Calculated properties

tetragonal Ni3Sb (100) (I4/mmm) (slab thickness = 7.3 Å) was studied in HISS, where its DOS near EF (about ±0.2 eV) equals 0.589 states/eV per atom.
Within rMS-RPBEl, Nb3Si2 (P4/mbm) is found to have a DOS near EF (about ±0.4 eV) of 0.569 states/eV per atom.
monoclinic ordered SnS1.5Te0.5 (C2/m) was studied in LDA (remark: doubtful: it includes the strain energy of another functional's geometry), where its heat of formation equals -0.4 eV per atom.
Within HSE06, a Si-for-Al substitution (next to 6 Al, 6 Ni and 2 Pt) in orthorhombic Al3Ni2Pt (Pmmm) (on 1 of 12 sublattice sites) is found to have a DOS near EF (about ±0.4 eV) of 0.282 states/eV per atom.
A (10-10) thin film of AgCl6Rb2Rh (film thickness ~12 Å, plane indexed on the ordered lattice, Cs replacing the outermost Rb atoms) was studied in r2SCAN, where its electron affinity (EA) equals 3.2 eV.
Within MN15-L, monoclinic AuCaPSr (Cm) (remark: doubtful) is found to have a hole effective mass (harmonic mean over directions) of 1.812 m0.
The (100) surface of CoPSe (P21/c) (16.6 Å film) was studied in r2SCAN, where its specific surface energy equals 0.6 J/m2.
Within LDA, Pd substituting for Nb in A15 Nb3Si (Pm-3n) (1 in 24) is found to have a DOS near EF (about ±0.4 eV) of 0.901 states/eV per atom.